DFT results

PBE predicts that hcp scandium (under 3 GPa pressure) has a density of states within about 0.2 eV of the Fermi level of 1.899 states/eV per atom, a mean Fermi velocity of 2.465 10⁵ m/s, a Drude plasma energy (mean over directions) of 3.975 eV, a Drude plasma energy (in the basal plane) of 3.236 eV, a Drude plasma energy (along c) of 5.143 eV and a resistivity times mean free path, ρλ (mean over directions) of 8.640 10⁻¹⁶ Ω m².
revPBE gives TiTaRe2 (Pmmm) (+2% biaxial strain in the (010) plane, other dimensions held) a density of states within about 0.2 eV of the Fermi level of 0.515 states/eV per atom.
r2SCAN predicts that GeSn (I-4m2, No. 119) (+0.8% biaxial strain parallel to (001)) has a density of states within about 0.2 eV of the Fermi level of 0.078 states/eV per atom, an energy relative to the unstrained cell of 0.852 meV/atom and a mean in-plane stress, positive in tension of 0.681 GPa.
PW91 predicts that rutile niobium(IV) oxide has a density of states within about 0.2 eV of the Fermi level of 0.537 states/eV per atom.
r2SCAN predicts that Ag3Ni3Sn2 (Pmm2, No. 25) has a density of states within about 0.2 eV of the Fermi level of 0.553 states/eV per atom.
PBEsol predicts that TaNbC2 (P-6m2) (-0.8% biaxial strain in the (0001) plane) has a density of states within about 0.2 eV of the Fermi level of 0.769 states/eV per atom and a mean Fermi velocity of 3.579 10⁵ m/s.
PBE gives As5Ta3 (Pmmm, No. 47) a density of states within about 0.2 eV of the Fermi level of 0.551 states/eV per atom.
PBE predicts that a sheet of VPt2Se6 has a density of states within about 0.2 eV of the Fermi level of 0.567 states/eV per atom, a spin polarisation near the Fermi level of 78.54 % and a largest spin moment on one atom of 1.208 μB.
r2SCAN gives AlAs2In (Amm2, No. 38) (remark: doubtful) a density of states within about 0.2 eV of the Fermi level of 0.501 states/eV per atom and a mean Fermi velocity of 6.178 10⁵ m/s.
RPBE+SOC gives PbPt6Sb (P4/mmm, No. 123) (remark: doubtful) a density of states within about 0.2 eV of the Fermi level of 0.543 states/eV per atom.
PBEsol gives CaHgMg2Te4 (R3m, No. 160) (remark: doubtful) a density of states within about 0.2 eV of the Fermi level of 0.161 states/eV per atom.
PBEsol gives HfTi3Si4 (Pm) a density of states within about 0.2 eV of the Fermi level of 0.289 states/eV per atom.
r2SCAN gives Au2La2MgSn (P3m1, No. 156) a density of states within about 0.2 eV of the Fermi level of 0.712 states/eV per atom.
AM05 gives FeMnPt6 (P4/mmm, No. 123) a density of states within about 0.2 eV of the Fermi level of 0.840 states/eV per atom, a spin polarisation near the Fermi level of 2.62 % and a largest spin moment on one atom of 3.756 μB.
LAK predicts that Ge2HfTi (Cmmm, No. 65) (+2.25% biaxial strain parallel to (100)) has a density of states within about 0.2 eV of the Fermi level of 0.421 states/eV per atom.
LDA gives Na3In (Fm-3m) (on the lattice of Na3Hg) a density of states within about 0.2 eV of the Fermi level of 0.500 states/eV per atom and a mean Fermi velocity of 6.880 10⁵ m/s.